DFT results

Compound  Symmetry  Case  Method  Remark  Nuclear quadrupole coupling constant C_Q of ⁴⁷Ti [MHz]
rutile TiO2  -  complex of a substitutional Mg impurity at the Ti site and a vacant O site, charge -1, spin 1/2, about C1 symmetry, nucleus: Ti with 6 O at 1.91 to 2.03 Å, 3.53 Å from the atom with the most spin, mean of 2 alike  r2SCAN on HSE06 geometries  not checked against measurements  -13.5
HfZrO4  Pc, No. 7  complex of a substitutional C impurity at the O site and a substitutional Ti impurity at the Hf site, polar orthorhombic phase, Hf and Zr in alternate (001) planes, charge +1, spin 1/2, on the O site with 2 Hf and 1 Zr at a mean 2.11 Å, about C1 symmetry, nucleus: Ti with 6 O at 1.96 to 2.33 Å and 1 C at 2.02 Å, part of the defect, 2.02 Å from the atom with the most spin  r2SCAN on HSE06 geometries  not checked against measurements; this charge is never the stable one  -52.7
polar orthorhombic HfO2  Pca21, No. 29  complex of a substitutional Al impurity at the Hf site and a substitutional Ti impurity at the Hf site, charge 0, spin 1/2, about C1 symmetry, nucleus: Ti with 7 O at 1.84 to 2.70 Å, part of the defect, 2.7 Å from the atom with the most spin  r2SCAN on HSE06 geometries  not checked against measurements; a lower, rearranged state exists; the electron may be partly the host's own  45.2
GaAs  -  substitutional Ti impurity at the Ga site, charge 0, spin 1/2, about D2d symmetry, nucleus: Ti with 4 As at 2.51 to 2.52 Å, part of the defect and with the most spin  r2SCAN on HSE06 geometries  not checked against measurements  31.2
antiferrodistortive SrTiO3  -  substitutional Os impurity at the Ti site, charge -1, spin 1/2, about C4h symmetry, nucleus: Ti with 6 O at 1.85 to 2.02 Å, 3.87 Å from the atom with the most spin, mean of 2 alike  r2SCAN on HSE06 geometries  not checked against measurements; some of the distortion may be the host's own  -11.4
4H-SiC  P63mc, No. 186  complex of a substitutional Mg impurity at the Si site and a substitutional Ti impurity at the Si site, 4H polytype, charge 0, spin 1, on the quasi-cubic site of Si and the quasi-cubic site of Si, about C1 symmetry, nucleus: Ti with 4 C at 1.91 to 2.03 Å, part of the defect, 4.98 Å from the atom with the most spin  PBEsol on HSE06 geometries  not checked against measurements; the ground state is unsure; the sign means little, as η is near 1  -17.9